{"formula": "an isolated pair of neutral C and F atoms", "case": "lowest electronic state found, classical scattering by the repulsive part of the potential, by centre-of-mass energy", "xc": "scalar-relativistic LDA", "remark": "not checked against measurements", "diffusion cross-section Q⁽¹⁾ at E = 100 eV [Å²]": 1.16, "diffusion cross-section Q⁽¹⁾ at E = 300 eV [Å²]": 0.655, "diffusion cross-section Q⁽¹⁾ at E = 1000 eV [Å²]": 0.256, "diffusion cross-section Q⁽¹⁾ at E = 3000 eV [Å²]": 0.0850}